DFT results

CrF6In in R-3
functional: PBEsol
formation energy: -2.56 eV/atom

Co2Ga4IrPd in C2/m, R-3m order
functional: HSE06
calculated band gap: 0.00 eV

Ba2FeCoO6 in Fm-3m
functional: LDA
remark: doubtful: it includes the strain energy of another functional's geometry
formation energy: -2.28 eV/atom

Ag4Co3Cu in P4/mmm
functional: r²SCAN
density of states within about 0.2 eV of the Fermi level: 0.379 states/eV per atom
spin polarisation near the Fermi level: -39.35 %
largest spin moment on one atom: 2.070 μB

Fe2Mn in Fmmm, -0.8% biaxial strain in the (001) plane
functional: MEAM (force field)
energy relative to the unstrained cell: 1.563 meV/atom
mean in-plane stress, positive in tension: -2.684 GPa

cubic Co2NbSn
functional: PBEsol+SOC
density of states within about 0.2 eV of the Fermi level: 1.277 states/eV per atom
largest spin moment on one atom: 0.852 μB
largest orbital moment on one atom, in size: 0.050 μB

Cu2NiSn4 in C2/m
functional: HSE12
calculated band gap: 0.00 eV

CaF4Sr in P4/mmm, -3% biaxial strain in the (001) plane
functional: r²SCAN
mean electron effective mass: 0.63 m_e

double perovskite Ba2MgO6U
functional: PBEsol
calculated band gap: 2.12 eV

MgS2Zn in P-4m2, +1.5% biaxial strain in the (001) plane
functional: vdW-DF3-opt2
lowest optical phonon at the zone centre (negative if imaginary): 104.4 cm⁻¹

N2TiZn in I-42d
functional: PBEsol
mean electron effective mass: 0.70 m_e

Al2Ni9Si in P4/mmm, at 4.5 GPa
functional: r²SCAN
volume: 10.5 Å³/atom

N4Ta2TiV in P3m1, on the lattice of VRu2TiN4
functional: TM
density of states within about 0.2 eV of the Fermi level: 0.411 states/eV per atom

RbTlHg2Sb2 in P-3m1
functional: MACE-MPA-0+D3(BJ) (machine-learned potential)
shear modulus (Hill average): 10.99 GPa
Young's modulus (Hill average): 29.02 GPa
elastic constant C11: 60.96 GPa
elastic constant C12: 33.88 GPa
elastic constant C13: 24.23 GPa
elastic constant C33: 20.38 GPa

Ba3HfMn2O9 in P-3m1, +3% shear strain between [0001] and [11-20]
functional: PBEsol+DMFT
largest lasting moment of a d shell in the paramagnet: 2.980 μB
largest instantaneous moment of a d shell: 3.181 μB

AsCuNb6P in P-6, +2.4% biaxial strain in the (0001) plane, other dimensions held
functional: OFR2
density of states within about 0.2 eV of the Fermi level: 0.908 states/eV per atom